Simulation summary

Compound  Symmetry  Method  Result
trigonal CaLa2Ti  P-3m1, #164  DFT-PBE  calculated band gap 0.00 eV
tetragonal LaSc2S4I  P4/mmm, #123  DFT-PBEsol  electron effective mass 0.76 m_e
CsMgF3  Pm-3m  DFT-r2SCAN  bulk modulus 74 GPa
rhombohedral LaBi2FeO6  R3, #146  PBE0  largest spin moment on one atom 4.194 μB